First-principles data

1. KRuP in P4/nmm: r2SCAN+rVV10 formation energy -0.63 eV/atom
2. CrMnPt6 in P4/mmm: r²SCAN formation energy -0.42 eV/atom
3. Mg7NbO6(O2)5 in R3: r²SCAN formation energy -1.92 eV/atom
4. MgIn2N2 in P63/mmc: r²SCAN formation energy -0.35 eV/atom
5. Cu2MgGeSe4 in I-4: r²SCAN formation energy -0.58 eV/atom
6. GaSiTe in R-3m: r²SCAN formation energy -0.27 eV/atom
7. LaIr2GaSi in P4/nmm: r²SCAN formation energy -1.01 eV/atom
8. Y4InTe3 in Cmmm: r2SCAN+rVV10 formation energy -1.35 eV/atom